Computed values

## LaAlO3 in non-crystalline form, reaction Al-O + H2S → Al-SH + H-O of one molecule with one Al-O bond, at one 1.72 Å bond picked as typical, with the attacked Al bonded to 4 O, and the leaving O to 1 Al and 2 La at angles of 127° and 127° to the bond, before the molecule comes
r2SCAN+rVV10 results
remark: a learned potential made the glass
Bader charge on the attacked Al atom: 2.47 e
Bader charge of the leaving oxygen: -1.54 e